Computed values

HSE06 predicts that O vacancy with added S near the amorphous Al$_{2}$O$_{3}$/amorphous InGaZn$_{4}$O$_{7}$ interface (0.2 Å into the amorphous Al2O3 from interface 1) (remark: one site in one model; shallow levels aren't counted; the passivant doesn't stay bonded at the defect; includes a wider rearrangement of the stack; a more oxidized form may be more stable; a charge that is stable in HSE06 wasn't tried in r2SCAN) has a stable defect charge at E$_{F}$ − E$_{V}$ = 0, with E$_{V}$ that of a-InGaZn$_{4}$O$_{7}$ of 6 e.